PBE0-D3(BJ) on r²SCAN+rVV10 geometries run on amorphous-phase Al2SiO5, reaction Si-O + NH3 → Si-NH2 + H-O of one molecule with one Si-O bond, one representative 1.57 Å Si–O bond in a 162° Si–O–Al linkage, with 4 O ligands on the attacked Si and 1 Si and 1 Al on the leaving O (remark: a learned potential made the glass) finished: calculated gap of the cell at Γ (before the molecule comes) = 6.62 eV, calculated gap of the cell at Γ (with the molecule beside it, before it reacts) = 6.65 eV
r²SCAN+rVV10 run on amorphous SiBCN with 8 at.% H (Si28B24N54C8H10 model), reaction Si-C + H2O → Si-OH + H-C of one molecule with one Si-C bond, one representative site, d(Si–C) = 1.81 Å, attacked Si bound to 2 N + 2 C, leaving C to 2 B + 2 Si, ∠Si–C–X = 81°, 104°, 132° (remark: the glass is a bond-switching model; this glass's gap and easiest reactions may be those of defects; the attacked bond doesn't fully break) finished: calculated gap of the cell at Γ (at the transition state) = 2.70 eV, calculated gap of the cell at Γ (in the product) = 2.69 eV
PBE0-D3(BJ) on r²SCAN+rVV10 geometries run on amorphous-phase Si2N2O, reaction Si-N + H2 → Si-H + H-N of one molecule with one Si-N bond, one typical site, r(Si–N) = 1.69 Å, CN of attacked Si = 1 O + 3 N, CN of leaving N = 3 Si, θ(Si–N–Si) = 90°, 156° from the reacting bond (remark: a learned potential made the glass; the attacked bond doesn't fully break) finished: calculated gap of the cell at Γ (at the transition state) = 5.01 eV, calculated gap of the cell at Γ (in the product) = 4.99 eV
PBE0-D3(BJ) on r²SCAN+rVV10 geometries run on amorphous HfSiO4, reaction Hf-O + NH3 → Hf-NH2 + H-O of one molecule with one Hf-O bond, at one 2.16 Å bond picked as typical, with the attacked Hf bonded to 7 O, and the leaving O to 3 Hf at angles of 90° and 147° to the bond (remark: a learned potential made the glass; the attacked bond doesn't fully break) finished: calculated gap of the cell at Γ (at the transition state) = 6.06 eV, calculated gap of the cell at Γ (in the product) = 6.73 eV
PBE0-D3(BJ) on r²SCAN+rVV10 geometries run on amorphous-phase InGaZnO4, reaction Ga-O + H2 → Ga-H + H-O of one molecule with one Ga-O bond, breaking one 1.84 Å bond picked to give a low-energy product, where the target Ga has 4 bonds to O and the outgoing O has 2 to Ga and 1 to Zn, the breaking one meeting the others at 89° and 96° (remark: a learned potential made the glass; reducing the cations instead may be far more favourable) finished: calculated gap of the cell at Γ (in the product) = 3.45 eV
PBE0-D3(BJ) on r²SCAN+rVV10 geometries run on amorphous SiOCN with 11 at.% H (Si40O40N18C10H14 model), reaction Si-N + HCl → Si-Cl + H-N of one molecule with one Si-N bond, single bond of length 1.69 Å chosen for a low saddle-point energy, nearest neighbours 2 O and 2 N for the attacked Si, 1 H and 2 Si for the leaving N, angles to the bond at the latter 117° and 135° (remark: the glass is a bond-switching model; the attacked bond doesn't fully break) finished: calculated gap of the cell at Γ (in the product) = 6.26 eV
PBE0-D3(BJ) on r²SCAN+rVV10 geometries run on amorphous-phase Na2Si2O5, reaction Na-O + H2O → Na-OH + H-O of one molecule with one Na-O bond, one Na–O bond (2.48 Å, chosen for a low saddle-point energy), Na under attack 4-fold coordinated by O, leaving O shared by 1 Si and 3 Na at 96°, 120° and 121° to the bond (remark: a learned potential made the glass; leaves out any barrier to the bond's final parting) finished: calculated gap of the cell at Γ (at the transition state) = 6.10 eV
r²SCAN+rVV10 run on amorphous-phase Al2O3, reaction Al-O + HBr → Al-Br + H-O of one molecule with one Al-O bond, one bond chosen as representative, 1.79 Å long, coordination 4 O at the attacked Al and 3 Al at the leaving O, angles to the bond at that O 125° and 134° (remark: a learned potential made the glass; the molecule falls apart with no barrier) finished: calculated gap of the cell at Γ (in the product) = 3.97 eV
r²SCAN+rVV10 run on amorphous-phase ZrO2, reaction Zr-O + H2O → Zr-OH + H-O of one molecule with one Zr-O bond, one bond chosen as representative, 2.02 Å long, coordination 7 O at the attacked Zr and 3 Zr at the leaving O, angles to the bond at that O 107° and 145° (remark: a learned potential made the glass; the attacked bond doesn't fully break) finished: calculated gap of the cell at Γ (at the transition state) = 3.87 eV, calculated gap of the cell at Γ (in the product) = 3.92 eV
PBE0-D3(BJ) on r²SCAN+rVV10 geometries run on phosphosilicate glass (P/Si molar ratio 0.125, simulated as Si32P4O74), reaction Si-O + HF → Si-F + H-O of one molecule with one Si-O bond, attack on Si bonded to 4 O, cleaving one 1.63 Å bond to O that bridges 2 Si at 156°, site chosen for low product energy (remark: the glass is a bond-switching model) finished: calculated gap of the cell at Γ (before the molecule comes) = 7.85 eV, calculated gap of the cell at Γ (with the molecule beside it, before it reacts) = 7.79 eV, calculated gap of the cell at Γ (at the transition state) = 7.83 eV, calculated gap of the cell at Γ (in the product) = 7.84 eV
PBE0-D3(BJ) on r²SCAN+rVV10 geometries run on low-k organosilicate glass (SiCOH) with a 2:3 CH3:Si ratio (Si27C18O45H54 supercell), reaction Si-CH3 + H2O → Si-OH + CH4 of one molecule with one Si-CH3 bond, one representative site, d(Si–C) = 1.84 Å, attacked Si bound to 3 O + 1 C, leaving C to 3 H + 1 Si, ∠Si–C–X = 110°, 111°, 111° (remark: the glass is a bond-switching model) finished: calculated gap of the cell at Γ (before the molecule comes) = 7.88 eV, calculated gap of the cell at Γ (with the molecule beside it, before it reacts) = 7.94 eV, calculated gap of the cell at Γ (at the transition state) = 6.80 eV, calculated gap of the cell at Γ (in the product) = 7.94 eV
PBE0-D3(BJ) on r²SCAN+rVV10 geometries run on hydrogenated amorphous silicon carbonitride (SiCN:H) with 39% H (modelled as Si36N22C28H54), reaction Si-C + HF → Si-F + H-C of one molecule with one Si-C bond, at one 1.89 Å bond picked for a low product, with the attacked Si bonded to 1 H, 1 N and 2 C, and the leaving C to 1 H and 3 Si at angles of 90°, 110° and 146° to the bond (remark: the glass is a bond-switching model) finished: calculated gap of the cell at Γ (before the molecule comes) = 5.49 eV, calculated gap of the cell at Γ (with the molecule beside it, before it reacts) = 5.59 eV, calculated gap of the cell at Γ (at the transition state) = 5.71 eV, calculated gap of the cell at Γ (in the product) = 5.58 eV